Hf on C's site at the coherent twin boundary on (111) in C (Fd-3m) (charge 0) was studied in r2SCAN meta-GGA, where its Bader charge on Hf at the site closest to the fault plane equals 1.85 e, its d_min(Hf–X) at the site nearest the fault plane, X = any neighboring atom equals 1.893 Å, its Q_Bader(Hf), far from the fault equals 1.87 e, its shortest interatomic distance to Hf at a site far from the fault equals 1.907 Å and its relaxation volume Ω_rel in the bulk-like region distant from the fault equals 16.4 Å³.

a free-standing (100) slab of polar orthorhombic (Pca21) ZrO2 with 6 cation layers (uncapped slab with 1×2 periodicity, polar axis ∥ c) was studied in r2SCAN+rVV10 (remark: not checked against measurements), where its film-center polar displacement along the bulk polar direction divided by the bulk polar displacement equals 78 %, its magnitude of the in-plane cation off-centering relative to the anions at the slab center equals 0.226 Å and its out-of-plane cation–anion polar displacement magnitude δ⊥ at the film center equals 0.000 Å.

Within ωB97M-V//ωB97X-D3(BJ), the O-loss channel forming SOCl2⁻ in DEA to gaseous SO2Cl2 (remark: not checked against measurements) is found to have a thermodynamic threshold (T = 0 K) of 1.53 eV.

Within RPBE//r2SCAN+rVV10, the reaction H* + Br* → HBr(g) (recombinative desorption) at neighbouring atoms of two dimers in one row (Si-H and Ge-Br) on otherwise bare Si(001)-(2×1) (2.36 nm² surface cell) (remark: not checked against measurements; a state with two lone dangling bonds may have a lower, spin-polarized form) is found to have a reaction energy including product desorption of 1.54 eV.

the gas-phase dissociative electron attachment e⁻ + Bi(OtBu) → Bi⁻ + OtBu was studied in ωB97M-V//ωB97X-D3(BJ) (remark: not checked against measurements), where its thermodynamic threshold (T = 0 K) equals 1.17 eV.

gaseous MoO(NMe2)⁻ (triplet, anion of: (dimethylamido)oxomolybdenum) was studied in PBE0-D3(BJ)//ωB97X-D3(BJ), where its electronic energy of the S = 2 state relative to the S = 1 state equals 0.06 eV.

Within CCSD(T)//ωB97X-D3(BJ), the gas-phase ion-pair formation e⁻ + TiCl(NMe2) → TiCl⁺ + NMe2⁻ + e⁻ (remark: not checked against measurements) is found to have a thermodynamic threshold (T = 0 K) of 10.32 eV.

Within r2SCAN+rVV10, cubic rocksalt (B1) GaN with 4.17% antimony substitution on the cation sublattice (cell and ions relaxed to zero stress, single Ga46Sb2N48 SQS cell) (remark: an electronic state is unsure) is found to have a volume per cation of 19.20 Å³.

Within RPBE//r2SCAN+rVV10, the reaction H2S(g) → SH* + H* (dissociative adsorption; SH goes to the In atom and H to the P atom) at two top atoms that surface each other across a trough (bare In and bare P) on pristine InP(110) (1.47 nm² supercell) (remark: not checked against measurements) is found to have a binding energy of the reactant to the surface (negative if bound) of -0.32 eV and a ΔE from reactants at infinite separation to product of -0.38 eV.

Within RPBE//r2SCAN+rVV10, the reaction MoO2Cl2 → MoO2Cl* + Cl* (dissociative adsorption) on amorphous InGaZnO4 with no terminating surface groups (1.16 nm² supercell) (remark: not checked against measurements; one patch of a glass that a learned potential made) is found to have a binding energy of the reactant to the surface (negative if bound) of -0.86 eV, a ΔE from reactants at infinite separation to product of -0.76 eV and a reaction energy (from the separated reactants to the product, at the best site found) of -1.82 eV.

Within PBE0-D3(BJ)/SMD//B3LYP-D4 with 12 explicit outer waters, the aqueous half-reaction [Mo(OH)4(H2O)2] + H⁺ + e⁻ ⇌ [Mo(OH)3(H2O)3] (remark: the method's mean absolute error on like measurements is 0.19 V) is found to have a standard electrode potential relative to the standard hydrogen electrode (SHE) of -0.11 V.

the reaction of adsorbed N(CH3)2 with adsorbed H2O to form adsorbed HN(CH3)2 and OH on Mo(321) was studied in rev-vdW-DF2 (remark: this method missed its lab check), where its transition-state energy relative to the separately adsorbed reactants equals 0.59 eV.

Within transition-state theory on rev-vdW-DF2//r2SCAN+rVV10, the reaction Ge2H6(g) → GeH3* + GeH3* (dissociative adsorption) at the two atoms of one dimer (bare Si and bare Si) on Si(001) 2×1 surface, H-terminated away from the reaction site, with one Sb atom immediately beneath the site (2.36 nm² surface cell) (remark: r2SCAN+rVV10 missed its lab check on barriers) is found to have a log10 of the rate coefficient in s⁻¹ for crossing the barrier out of the adsorbed state at 800 °C of 10.2 and a log10 of the rate coefficient in s⁻¹ for crossing the barrier out of the adsorbed state at 1000 °C of 10.6.

the CH3O* adlayer on Si-terminated ZrSi2(021) (cell axes c < a < b) (surface cell area 0.92 nm²) was studied in rev-vdW-DF2 (remark: not checked against measurements; the surface itself rearranges; at best metastable in rev-vdW-DF2; may be far too high, as forms that rebuild the surface were set aside), where its mean formation energy per adsorbate at 12.0 per nm², referenced to CH4(g), H2O(g) and H2(g) equals 0.48 eV and its mean formation energy per adsorbate at 13.1 per nm², referenced to CH4(g), H2O(g) and H2(g) equals 0.67 eV.

the gas-phase protolysis WH2Cp2 + N2H4 → WH2(NH2NH)Cp + CpH was studied in ωB97M-V//ωB97X-D3(BJ), where its κ_Eck at 100 °C for the highest-lying TS equals 3, its κ_Eck at 200 °C for the highest-lying TS equals 2, its κ_Eck at 300 °C for the highest-lying TS equals 1.6 and its κ_Eck at 400 °C for the highest-lying TS equals 1.4.

Within LAK on r2SCAN geometries, an H atom (of a hydroxyl; nearest O at 0.980 and 1.79 Å; its O has In at 2.15 Å (which has 5 O), In at 2.22 Å (7 O)) at interstitial H (charge -1; as a hydroxyl; nearest metals Zn at 2.4 Å, In at 2.7 Å, In at 2.8 Å, Ga at 2.9 Å and In at 3.1 Å) in a-In–Ga–Zn–O with cation ratio In:Ga:Zn = 2:2:1 (remark: such values missed their lab check, which had only other elements; a learned potential made the glass; metals trap two of the electrons, and in HSE06 such forms are almost never as stable as charge +1) is found to have a quadrupolar coupling C_Q(²H) of 0.241 MHz and a ηQ of 0.04.

Within PBEsol ΔSCF on HSE06 geometries, a Hf atom (bonded to 7 O at 1.94 to 2.65 Å; 0.6 Å into the monoclinic HfO2 from the interface) in a stack of monoclinic HfO2(001)/amorphous SiO2 stack (remark: atoms' shifts narrowly missed their lab check; one small model of the interface; the frozen core made Hf's shifts 21% too large in test molecules) is found to have a shift in the hafnium 4f binding energy from its average in the interior of the monoclinic HfO2 of 0.13 eV, an initial-state part of the Hf 4f shift (relative to the mean line inside the monoclinic HfO2) of -0.02 eV and a final-state (screening) part of the Hf 4f shift (relative to the mean line inside the monoclinic HfO2) of 0.15 eV.

the (221)[1-10] symmetric tilt grain boundary in C11b WSi2 was studied in RPBE (remark: not checked against measurements), where its grain-boundary energy, γGB equals 1.646 J/m^2.

The removal of one surface atom as RuOF4(g) on Ru(0001), with a quarter layer of O in hcp hollows (2×2), after adsorbing 7.9 F per nm² (1.01 nm² cell) was studied in rev-vdW-DF2//r2SCAN+rVV10 (remark: not checked against measurements; an upper bound), where its energy required for removal at the least strongly held site found, any ligands being taken from the surface equals 7.08 eV.

Within unimolecular rate theory on ωB97M(2)//PBE0-D3(BJ), gaseous ZrCl4 (10 Pa partial pressure, N2 buffer gas at 100 Pa) (remark: the same calculation in ωB97M-V missed its lab check on main-group rates) is found to have a common logarithm of the upper bound to the total one-step unimolecular thermal decomposition rate in s⁻¹ at 100 °C of -48.8, a common logarithm of the upper bound to the total one-step unimolecular thermal decomposition rate in s⁻¹ at 200 °C of -35.0, a common logarithm of the upper bound to the total one-step unimolecular thermal decomposition rate in s⁻¹ at 300 °C of -26.0 and a common logarithm of the upper bound to the total one-step unimolecular thermal decomposition rate in s⁻¹ at 400 °C of -19.9.

the Σ7 (321)[-111] symmetric tilt grain boundary in CsCl-type IrAl was studied in DFT (PBEsol) (remark: not checked against measurements), where its ideal work of separation equals 3.71 J/m^2.

the gas-phase dissociation TaCl5(PH3)⁺ (in loosely held pieces) → TaCl4(PH3)⁺ + Cl was studied in ωB97M-V//ωB97X-D3(BJ) (remark: not checked against measurements; DFT may falsely share the charge between the ion's pieces), where its dissociation energy D_0 equals 1.08 eV.

Within a collision-limit estimate on ωB97M-V//PBE0-D3(BJ), the gas-phase reaction Pt(CO)3(NMe3) → Pt(CO)2(NMe3) + CO (remark: not checked against measurements; at the collision or kT/h limit) is found to have a log10 of an upper bound on the high-pressure rate constant in s⁻¹ at 300 °C of 13.1 and a log10 of an upper bound on the high-pressure rate constant in s⁻¹ at 400 °C of 13.1.

Cu_{Ga} in 3C-GaP (q = -2, n_def = 1 × 10²⁰ cm⁻³, no scattering by free carriers) was studied in HSE06 (partly with r2SCAN force constants) + T-matrix and Boltzmann transport (remark: the same calculation in r2SCAN missed its lab check on dopants that give free carriers; the change in the bonds probably reaches beyond the atoms calculated), where its κL (300 K, defect mass perturbation only) equals 112 W/mK.